Q: What does r²SCAN give for orthorhombic HfVO₄ (Cmmm) (+2.25% strain along [001], no Poisson relaxation)?
A: The net magnetic moment μ is 0.17 μ_B/atom.